Calculated properties

hydroxylated α-cristobalite SiO₂(101) with 4.9 single silanols per nm², reaction O-Zr(C5H5)(NMe2)2* + O3 → O-Zr(NMe2)2(C5H5O3)* (oxidant's insertion; following O-H* + ZrCp(NMe2)3 → O-Zr(C5H5)(NMe2)2* + HNMe2; the grafted Zr is bonded to one O of the surface), surface supercell of 1.63 nm² / r²SCAN+rVV10 / zero-point correction to the transition-state energy (relative to the separated reactants): 0.03 eV / zero-point correction to the reaction energy (from the separated reactants to the product): 0.11 eV